DFT results

When BaSrNi4Zn6 (Amm2, no. 38) is calculated with vdW-DF2 (remark: doubtful: it includes the strain energy of another functional's geometry), the mixing enthalpy with respect to Cmcm SrNi2Zn3 and Cmcm BaNi2Zn3 is 3.473 meV atom⁻¹.